Simulation summary

rhombohedral KLaAg₂I₆ (space group R3); r²SCAN+D3(BJ) (remark: doubtful: it includes the strain energy of another functional's geometry); formation enthalpy -1.33 eV/atom
orthorhombic YRhIn₂ (space group Cmcm), (100) plane strained biaxially by -0.8%; DFT-PBEsol; calculated band gap 0.00 eV
MnPtO3 (space group R-3); PBEsol+SOC; total magnetic moment per atom 0.00 μB/atom
GaInP2 (space group C2/m); DFT-PBEsol; highest Gamma-point phonon wavenumber of the calculated cell 456.4 cm^-1